First-principles data

Formula	System	Method	Distance from Co to N (the 3 nearest N) [Å]	Stretching force constant between Co and N (the 3 nearest N) [eV/Å²]	Distance from Co to N (the 4th nearest N) [Å]	Stretching force constant between Co and N (the 4th nearest N) [eV/Å²]
w-AlN	Co-on-Al substitution, charge state -1, 3 unpaired electrons	DFT-PBEsol	1.99	5.8	2.00	5.2